Simulation summary

At the PBEsol level, the (001) facet of monoclinic Al<sub>4</sub>GeO<sub>8</sub> (C2/m, monoclinic) (22.7 Å slab) shows a specific surface energy of 1.66 J m⁻².
At the PET-OMAD-S (machine-learned potential) level, the (010) facet of orthorhombic Hg<sub>2</sub>S<sub>4</sub>SeZn<sub>3</sub> (Imm2, orthorhombic) (4.0 Å slab) shows a specific surface energy of 0.29 J m⁻².
According to PET-OMat-S (machine-learned potential), the (001) facet of cubic iron (Fm-3m, cubic) (18.7 Å slab) has a specific surface energy of 2.59 J m⁻². When Fe (phase not stated) is measured, the mean surface energy is 2 J/m² (solid, at elevated temperature).
At the PET-MAD-S 1.6 (machine-learned potential) level, the (010) facet of orthorhombic CHfN<sub>2</sub>Zr<sub>2</sub> (Immm, orthorhombic) (4.6 Å slab) shows a specific surface energy of 1.81 J m⁻².
According to PBE, the (010) surface of Ba3Al2Si2 (Immm) (7.5 Å film) (remark: doubtful: it includes the strain energy of another functional's geometry) has a specific surface energy of 0.89 J m⁻².
At the PBE level, the (11-20) facet of trigonal calcium digermanide (P-3m1, trigonal) (6.1 Å slab) shows a specific surface energy of 0.67 J m⁻².
At the BLYP level, the (111) surface of W3Ag (Pm-3m) (6.9 Å film) (remark: doubtful: it includes the strain energy of another functional's geometry) shows a specific surface energy of 1.87 J m⁻².
According to PBE+D3(BJ), the (110) surface of cubic BAs (F-43m) (20.4 Å film) (remark: doubtful: it includes the strain energy of another functional's geometry) has a specific surface energy of 1.84 J m⁻².
According to r2SCAN, the (100) facet of monoclinic In<sub>2</sub>N<sub>5</sub>Sc<sub>3</sub> (C2/m, monoclinic) (18.4 Å slab) has a specific surface energy of 2.61 J m⁻².
According to SevenNet-0 (machine-learned potential), the (100) facet of orthorhombic perovskite strontium hafnate (Pnma, orthorhombic) (8.7 Å slab) has a specific surface energy of 1.20 J m⁻².
At the PET-OMAD-S (machine-learned potential) level, the (11-20) facet of trigonal C<sub>2</sub>SiZr (P3m1, trigonal) (8.3 Å slab) shows a specific surface energy of 1.17 J m⁻².
According to rev-vdW-DF2, the (001) facet of orthorhombic MoSi<sub>6</sub>W<sub>2</sub> (Fmmm, orthorhombic) (20.4 Å slab) (remark: doubtful: it includes the strain energy of another functional's geometry) has a specific surface energy of 2.60 J m⁻².
According to PBEsol, the (010) facet of monoclinic S<sub>3</sub>SeZn<sub>4</sub> (Cm, monoclinic) (5.8 Å slab) has a specific surface energy of 0.46 J m⁻².
According to PBE, the (110) facet of tetragonal AlAsGeSe (P4/mmm, tetragonal) (11.0 Å slab) (remark: doubtful) has a specific surface energy of 0.21 J m⁻².
According to PBEsol, the (111) facet of fluorite cadmium fluoride (Fm-3m, cubic) (15.6 Å slab) has a specific surface energy of 0.39 J m⁻².
According to PBE, the (110) facet of B1 magnesium oxide (10.5 Å slab) has a specific surface energy of 2.14 J m⁻². As measured, MgO (Fm-3m) has a mean surface energy of 1.15 J/m² (surface enthalpy, heat of solution).
According to PBEsol, the (100) facet of orthorhombic MoO<sub>4</sub>W (Cmmm, orthorhombic) (3.5 Å slab) has a specific surface energy of 1.83 J m⁻².
According to PBEsol, the (11-20) surface of Hf2CoCuGe2 (R3m) (4.1 Å film) has a specific surface energy of 2.06 J m⁻².
At the optB86b-vdW level, the (010) surface of TiGe2 (Immm) (8.8 Å film) (remark: doubtful: it includes the strain energy of another functional's geometry) shows a specific surface energy of 1.53 J m⁻².
According to PBE, the (11-20) surface of Fe2VN3 (P3m1) (4.5 Å film) (remark: doubtful: it includes the strain energy of another functional's geometry) has a specific surface energy of 1.52 J m⁻².
According to PET-MAD-S 1.6 (machine-learned potential), the (11-20) facet of WC-type niobium nitride (P-6m2, hexagonal) (8.9 Å slab) has a specific surface energy of 3.30 J m⁻².
According to PBE, the (100) facet of monoclinic magnesium titanate (C2/m, monoclinic) (12.7 Å slab) has a specific surface energy of 0.25 J m⁻².
At the PBE level, the (100) surface of WGe2 (I4/mmm) (10.0 Å film) shows a specific surface energy of 1.89 J m⁻².
At the PBEsol+D3(BJ) level, the (100) facet of tetragonal AsGa<sub>3</sub>Sb<sub>2</sub> (I-4m2, tetragonal) (6.3 Å slab) (remark: doubtful: it includes the strain energy of another functional's geometry) shows a specific surface energy of 0.88 J m⁻².
At the PBE level, the (11-20) facet of trigonal BaNa<sub>2</sub>S<sub>2</sub> (P-3m1, trigonal) (11.4 Å slab) (remark: doubtful: it includes the strain energy of another functional's geometry) shows a specific surface energy of 0.52 J m⁻².
At the revPBE+D3(BJ) level, the (111) facet of pyrite-type magnesium ditelluride (12.3 Å slab) (remark: doubtful: it includes the strain energy of another functional's geometry) shows a specific surface energy of 1.08 J m⁻².
At the PET-OMat-S (machine-learned potential) level, the (100) facet of rutile vanadium dioxide (9.1 Å slab) shows a specific surface energy of 1.03 J m⁻².
At the MACE-MPA-0 (machine-learned potential) level, the (001) facet of orthorhombic ClNaO<sub>4</sub> (Cmcm, orthorhombic) (14.2 Å slab) shows a specific surface energy of 0.15 J m⁻².
According to PET-OMat-S (machine-learned potential), the (100) surface of HfCoNiSi2 (I-4m2) (7.5 Å film) has a specific surface energy of 2.17 J m⁻².
At the PBE level, the (111) facet of fluorite-type cobalt disilicide (15.3 Å slab) (remark: doubtful: it includes the strain energy of another functional's geometry) shows a specific surface energy of 1.48 J m⁻².
According to r2SCAN, the (10-10) surface of ZrN (P63/mmc) (5.5 Å film) (remark: doubtful: it includes the strain energy of another functional's geometry) has a specific surface energy of 1.63 J m⁻².
At the PBEsol level, the (100) facet of tetragonal AsCeGaNi<sub>2</sub> (I4mm, tetragonal) (4.1 Å slab) shows a specific surface energy of 1.37 J m⁻².